Computed values

Sr4AuZn3 (space group Pmm2) | r2SCAN+D4+SOC | electronic density of states near the Fermi level (within about 0.2 eV) 0.731 states/eV per atom
orthorhombic RePd5 (space group Cmmm), +1.2% biaxial strain in the (001) plane | HSE06 | electronic density of states near the Fermi level (within about 0.2 eV) 0.610 states/eV per atom | total energy per atom referenced to zero strain 3.575 meV/atom | half-trace of the in-plane stress tensor (compression negative) 3.064 GPa
monoclinic SnBiSe2 (space group P2_1/m) | LDA | electronic density of states near the Fermi level (within about 0.2 eV) 0.307 states/eV per atom
NbPt5Zn2 (space group I4/mmm) | LDA | electronic density of states near the Fermi level (within about 0.2 eV) 0.416 states/eV per atom